cubic Er3Ni6Ga2 (space group Im-3m) was studied in r2SCAN, where its Er 5d electron count per atom (filled states) equals 2.3, its E_F-referenced center of mass of the occupied Er 5d partial DOS equals -2.53 eV, its Ni 3d electron count per atom (filled states) equals 8.9, its E_F-referenced center of mass of the occupied Ni 3d partial DOS equals -2.03 eV, its Ga 4s electron count per atom (filled states) equals 1.2 and its E_F-referenced center of mass of the occupied Ga 4s partial DOS equals -7.40 eV.

Within r²SCAN+rVV10, triclinic C12H18N2Zn (space group P-1) is found to have a N 2p electron count per atom (filled states) of 3.7, a VBM-referenced center of mass of the occupied N 2p partial DOS of -4.78 eV, a H 1s electron count per atom (filled states) of 0.7, a VBM-referenced center of mass of the occupied H 1s partial DOS of -5.36 eV, a Zn 3d electron count per atom (filled states) of 9.9 and a VBM-referenced center of mass of the occupied Zn 3d partial DOS of -5.50 eV.